Calculated properties

PET-MAD-S 1.6+D3(BJ) (machine-learned potential) predicts that Cu2GaBSe4 (I-4) has an elastic stiffness c44 of 49.05 GPa, a Poisson's ratio from the Hill-averaged bulk and shear moduli of 0.293, a longitudinal wave velocity of the polycrystalline aggregate of 4.691 km s⁻¹, a transverse sound velocity v_t of the polycrystalline aggregate of 2.540 km s⁻¹ and a Debye temperature Θ_D from the average sound velocity of 316.3 K. DFT (PBE) predicts that a (11-20) slab of CuPt-ordered Ga2PAs (R3m, No. 160) (thickness t = 6.0 Å) (remark: doubtful: the gap is so narrow that the bands may be crossed or inverted) has a calculated minimum direct energy gap of 0.047 eV. Experiment gives GaP0.5As0.5 (alloy, F-43m) a smallest direct gap of 2.04 eV (polycrystal, 1e+17 carriers per cm³, 300 K, electroreflectance).